DFT results

LaPd₂Pt₃ in Cmmm was studied in PBEsol, where its mean distance from Pt to its 6 nearest neighbours equals 2.676 Å. LaNi₂Pt₃ in Cmmm was studied in PBE, where its mean distance from Pt to its 6 nearest neighbours equals 2.652 Å. LaNi₄Pt in Cmmm was studied in PBE, where its mean distance from Pt to its 6 nearest neighbours equals 2.605 Å.